Computed values

When the dissociation of adsorbed CH3CH(CH3)OH into adsorbed CH3CH(CH3)O and H on Rh(111) at an EtCp precoverage of 1.9 nm⁻² (1.57 nm² cell) is calculated with harmonic transition-state theory on rev-vdW-DF2 (remark: this method missed its lab check on clean surfaces' barriers; may be too fast, as any rise to the separated fragments isn't counted), the 200 °C forward rate constant, log10(k/s⁻¹) is 7.7, the 300 °C forward rate constant, log10(k/s⁻¹) is 8.6 and the 400 °C forward rate constant, log10(k/s⁻¹) is 9.1.
We ran harmonic transition-state theory on optB88-vdW//rev-vdW-DF2 on the reaction Ti(CH3CH(CH3)O)3(CH3C(CH3)O)* → Ti(CH3CH(CH3)O)3* + CH3C(CH3)O* on Si/Ti-terminated Ti5Si3(0001) (remark: the same calculation in rev-vdW-DF2 missed its lab check on barriers; the program warned about an electronic state) and found that its 200 °C forward rate constant, log10(k/s⁻¹) is 10.9, its 300 °C forward rate constant, log10(k/s⁻¹) is 11.4, its 400 °C forward rate constant, log10(k/s⁻¹) is 11.8 and its log10 of the reverse reaction rate per site in s⁻¹ at unit coverages and 300 °C is -3.9.
When the reaction N2H4* → 2 NH2* on Ru(10-15) precovered with 1.8 PhEt per nm² (1.69 nm² cell, PhEt: ethylbenzene) is calculated with harmonic transition-state theory on rev-vdW-DF2 (remark: this method missed its lab check on clean surfaces' barriers), the 200 °C forward rate constant, log10(k/s⁻¹) is 10.4, the 300 °C forward rate constant, log10(k/s⁻¹) is 10.9, the 400 °C forward rate constant, log10(k/s⁻¹) is 11.3 and the log10 of the reverse reaction rate per site in s⁻¹ at unit coverages and 300 °C is -12.8.
When the reaction Me-amd* → CH3CNCH3* + CH3N* on Co/Si-terminated CoSi2(110) (Me-amd: N,N'-dimethylacetamidinate) is calculated with harmonic transition-state theory on optB88-vdW//rev-vdW-DF2 (remark: the same calculation in rev-vdW-DF2 missed its lab check on barriers), the 200 °C forward rate constant, log10(k/s⁻¹) is 5.1, the 300 °C forward rate constant, log10(k/s⁻¹) is 6.4, the 400 °C forward rate constant, log10(k/s⁻¹) is 7.3 and the log10 of the reverse reaction rate per site in s⁻¹ at unit coverages and 300 °C is -1.5.
When the reaction Al(C2H5)2* + NiCl2* → Al(C2H5)2Cl* + NiCl* on Al-terminated Ni2Al3(10-11) is calculated with harmonic transition-state theory on r2SCAN+rVV10//rev-vdW-DF2 (remark: the same calculation in rev-vdW-DF2 missed its lab check on barriers; the saddle is only one stage's, and another may be higher; DFT didn't follow the whole path), the log10 of the forward rate coefficient in s⁻¹ per surface site at 200 °C, for unit coverages of the reactants is 4.7, the log10 of the forward rate coefficient in s⁻¹ per surface site at 300 °C, for unit coverages of the reactants is 6.2, the log10 of the forward rate coefficient in s⁻¹ per surface site at 400 °C, for unit coverages of the reactants is 7.3 and the log10 of the reverse reaction rate per site in s⁻¹ at unit coverages and 300 °C is 7.3.
When decomposition of adsorbed Hf(NH3)Cl4 to adsorbed HfCl4 and adsorbed NH3 on Hf/N-terminated HfN(100) is calculated with harmonic transition-state theory on r2SCAN+rVV10//rev-vdW-DF2 (remark: the same calculation in rev-vdW-DF2 missed its lab check on barriers; no saddle was found on the path), the 200 °C forward rate constant, log10(k/s⁻¹) is 3.1, the 300 °C forward rate constant, log10(k/s⁻¹) is 5.5, the 400 °C forward rate constant, log10(k/s⁻¹) is 7.2 and the log10 of the reverse reaction rate per site in s⁻¹ at unit coverages and 300 °C is 6.3.
When the reaction Al(CH3)2ClI* → Al(CH3)2I* + Cl* on Al/Cu-terminated η2-CuAl(001) (axes b < c < a) is calculated with harmonic transition-state theory on rev-vdW-DF2 (remark: this method missed its lab check on barriers), the 200 °C forward rate constant, log10(k/s⁻¹) is 6.0, the 300 °C forward rate constant, log10(k/s⁻¹) is 7.1, the 400 °C forward rate constant, log10(k/s⁻¹) is 7.9 and the log10 of the reverse reaction rate per site in s⁻¹ at unit coverages and 300 °C is 5.2.
When the reaction AlH(CH3)* → AlH* + CH3* on Al-terminated D023-ZrAl3(110) is calculated with harmonic transition-state theory on rev-vdW-DF2 (remark: this method missed its lab check on barriers), the 200 °C forward rate constant, log10(k/s⁻¹) is 6.9, the 300 °C forward rate constant, log10(k/s⁻¹) is 7.9, the 400 °C forward rate constant, log10(k/s⁻¹) is 8.6 and the log10 of the reverse reaction rate per site in s⁻¹ at unit coverages and 300 °C is 10.8.